{"compound": "C vacancy near the interface of SiO2 on 4H-SiC(11-20)", "system": "2.2 Å inside the 4H-SiC as measured from interface 2, site with 4 bonds to Si", "method": "HSE06 hybrid DFT", "remark": "one site in one model; one charge is only metastable; the defect moves or rebonds away from this site; a charge may be bound only by the small cell; this method missed its lab check", "Et − Ev (0/-1), 4H-SiC [eV]": 3.46, "0/-1 defect level measured down from the conduction-band bottom of 4H-SiC [eV]": -0.32, "(0/-1) charge transition level above the VBM of amorphous SiO2 [eV]": 5.57, "separation between the amorphous SiO2 conduction-band edge and the 0/-1 trap level, EC − Et [eV]": 1.90}